According to r2SCAN+rVV10, AgInSnSe<sub>4</sub> [I-4] has a density of 5.49 g/cc, a decomposition energy ΔE<sub>d</sub> (compound minus competing phases) of 16 meV atom⁻¹ and an E<sub>coh</sub> of 3.33 eV/atom. At the DFT-r2SCAN level, MgNb2Ni3Sb4 [I-42d] shows an E<sub>form</sub> of -0.2 eV/atom. According to r2SCAN+U, rhombohedral MgFeSi(PO₄)₃ [R3c, no. 161] has a shear elastic modulus of 72 GPa and a Young's modulus E of 188 GPa. At the DFT-r2SCAN level, BaMnAsF [P4/nmm] shows a shear elastic modulus of 32 GPa and a Young's modulus E of 80 GPa. According to Meep, on r2SCAN with the gap of HSE06, rhodium orthovanadate [P4<sub>3</sub>] has a polarization extinction ratio (PER) of the wire grid at 248 nm of 43.4 dB and a transmission of the wire grid at 248 nm of 43 %. At the r2SCAN+rVV10 level, Au2Zn3 [Fdd2] shows an ω<sub>p</sub> (maximum over directions) of 6.56 eV. According to r2SCAN, harmonic, alpha-WB [I41/amd] has a lowest zone-center optical phonon frequency from r2SCAN (imaginary modes shown as negative) of 126 1/cm, a largest vibrational wavenumber at the Brillouin-zone centre (r2SCAN, LO shift omitted) of 647 1/cm, a lowest r2SCAN phonon frequency at zone-boundary points q = G/2 (negative if imaginary) of 71 1/cm, a r2SCAN most negative phonon frequency (0 if no imaginary modes) of 0 1/cm, an upper limit of the r2SCAN phonon spectrum of 695 1/cm and a mode-averaged phonon frequency ω<sub>avg</sub> from the r2SCAN meta-GGA of 369 1/cm. At the DFT-r2SCAN level, Sr2ThNb2WO12 [C2/c] shows a theoretical band gap of 4.2 eV. At the DFT-r2SCAN level, Sc2SiS [R-3m] shows a density of 3.24 g/cc, a decomposition energy ΔE<sub>d</sub> (compound minus competing phases) of 81 meV atom⁻¹, an E<sub>coh</sub> of 5.34 eV/atom and a density of states at the Fermi level of 0.24 per eV per atom. At the DFT-HSE06 level, TlCuHfSe3 [Cmcm] (temperature: 300) shows a κ<sub>L</sub> along c at 300 K (HSE06, phonon BTE) of 0.87 W/m·K. At the r2SCANh level, NaCdBSe<sub>3</sub> [P-1] shows a net magnetic moment μ of 0.0 μ_B/atom. At the DD-r2SCANH with spin-orbit coupling level, KY<sub>2</sub>AgO<sub>4</sub> [P-3m1] shows a theoretical band gap of 5.3 eV. At the DFT-r2SCAN level, a (1 0 7)-oriented surface of TaW<sub>2</sub>B [Pmmn] shows a WF of 4.8 eV. At the HSE06, on the structure from r2SCAN, of the electrons alone, at long wavelengths level, Be2Al3BS8 [P-4] shows an index of refraction calculated with HSE06 of 2.192 and a HSE06 birefringence of 0.011. At the Monte Carlo on r2SCAN's valleys level, CaMgTe2 [R-3m] (bands: r2scan, direction: fastest, kelvin: 300, field: 100, length: 50) shows a peak drift velocity v<sub>p</sub> of electrons of 1.09 10⁷ cm/s, a field required for 90% of maximum electron velocity of 100 kV/cm, a drift velocity of electrons in an electric field of 100 kV/cm of 0.98 10⁷ cm/s, an average electron energy at 100 kV/cm of 0.099 eV, a transient electron drift velocity averaged over the initial 50 nm at 100 kV/cm of 0.96 10⁷ cm/s and a Monte Carlo electron mobility along the field of 150 cm2/V·s. According to TASK, monoclinic GaScLaN₃ [Cc] has a theoretical TASK band gap indirectness (E<sub>dir</sub> − E<sub>g</sub>) of 0.00 eV. According to DFT-r2SCAN, MnCrNbO<sub>6</sub> [P312] has a K<sub>0</sub> of 256 GPa. At the DFT-r2SCAN level, a (1 1 0)-oriented surface of Zr<sub>5</sub>Te<sub>4</sub> [I4/m] shows a WF of 3.6 eV. According to DFT-r2SCAN, a (0001)-oriented surface of Sc<sub>2</sub>Os<sub>3</sub>Al [P6<sub>3</sub>/mmc] has a specific surface energy of 2.0 J/m². At the r2SCAN+rVV10 level, Cs3RbTe3S3 [P1] shows a density of 4.31 g/cc, a decomposition energy ΔE<sub>d</sub> (compound minus competing phases) of 19 meV atom⁻¹ and an E<sub>coh</sub> of 2.97 eV/atom. According to HSE06+D3, Cd4ZnTe5 [R3m] has a net magnetic moment μ of 0.0 μ_B/atom. According to DFT-r2SCAN, Sr<sub>2</sub>Sn<sub>2</sub>V<sub>4</sub>WMoO<sub>22</sub> [P1] has an electronic dielectric permittivity ε<sub>el</sub> (r2SCAN meta-GGA) of 3.94. According to DFT-r2SCAN, La<sub>3</sub>Cu<sub>3</sub>BiSb<sub>3</sub> [R3c] has a density of 8.00 g/cc, a decomposition energy ΔE<sub>d</sub> (compound minus competing phases) of 15 meV atom⁻¹ and an E<sub>coh</sub> of 4.24 eV/atom. At the DFT-r2SCAN level, Zr<sub>2</sub>Ta<sub>3</sub>C<sub>4</sub>O [R-3m] shows an E<sub>form</sub> of -1.2 eV/atom. According to Boltzmann equation in r2SCAN+U, MnSnGeO<sub>6</sub> [P-31c] has an off-diagonal share of the phonon thermal conductivity at 300 K in an r2SCAN+U BTE calculation of 1.47 % and an average phonon linewidth-to-frequency ratio at 300 K from the Boltzmann transport equation with r2SCAN+U of 0.72 %. At the DFT-HSE06 level, LiCaN [Pnma] shows a theoretical smallest direct band-gap energy E<sub>g</sub>,dir of 2.42 eV. At the DFT-r2SCAN level, Na<sub>2</sub>MnTiS<sub>4</sub> [P2/m] shows a TD-DFT optical penetration depth δ<sub>p</sub> at λ = 30.4 nm of 36.7 nm, a TD-DFT optical penetration depth δ<sub>p</sub> at λ = 58.4 nm of 18.1 nm, a reflectance at a wavelength of 30.4 nm from time-dependent density functional theory of 0.12 % and a reflectance at a wavelength of 58.4 nm from time-dependent density functional theory of 7.8 %. According to DFT-r2SCAN, a (10-14)-oriented surface of Si<sub>3</sub>C<sub>2</sub>N<sub>6</sub> [R-3c] has a specific surface energy of 0.5 J/m². At the r2SCAN+D4 level, dimercury oxide [P3<sub>1</sub>21] shows a density of 12.06 g/cc and a decomposition energy ΔE<sub>d</sub> (compound minus competing phases) of 8 meV atom⁻¹. At the r2SCAN+rVV10 level, a (0 0 1)-oriented surface of BiSbAsTe<sub>3</sub>SI [Pm] shows a specific surface energy of 0.1 J/m². According to r2SCAN+rVV10, LiBaN [Pnma] has a theoretical band gap of 0.9 eV. According to DFT-r2SCAN, LiGa2 [Imma] has a spectral bandwidth of optical hyperbolicity of 0.00 eV, a chroma √(a*² + b*²) of 3, a lightness L* of 81, a CIE a* of 1, a CIELAB b* of -3 and a lowest plasma energy ħω_p over all polarisations of 5.25 eV.